DFT results

Q: What does DFT (PBEsol) give for Ar_i in θ-Al2O3 (space group No. 12) (in the lowest form on its migration path) (remark: not checked against measurements)?
A: The lowest principal value of the elastic dipole (positive if it expands the crystal) (charge 0) is 14.7 eV, the middle principal value of the elastic dipole (positive if it expands the crystal) (charge 0) is 23.0 eV and the highest principal value of the elastic dipole (positive if it expands the crystal) (charge 0) is 25.5 eV.

Task: estimate the HSE06 hybrid DFT result for S_O-Nb_Hf in m-HfO2 (in its lowest form at each charge) (remark: the supercell may bias an open shell's anisotropy; not checked against measurements).
Answer: lowest principal value of the elastic dipole (positive if it expands the crystal) (charge 0) -3.9 eV, middle principal value of the elastic dipole (positive if it expands the crystal) (charge 0) 4.6 eV and highest principal value of the elastic dipole (positive if it expands the crystal) (charge 0) 19.7 eV